crystal & space group & system & functional & remark & result \\
\hline
D023 Pd3In & - & -1% biaxial strain in the (100) plane & DFT-r2SCAN & doubtful: the average over energy may be far from the value at the Fermi level itself, and can even change the other way & density of electronic states g(E) within roughly 0.2 eV on either side of the Fermi level 0.304 states/eV per atom \\
Li2InGaSe4 & I-4, tetragonal & - & r2SCAN+D3(BJ) & - & mean atomic volume 24.3 Å^3/atom \\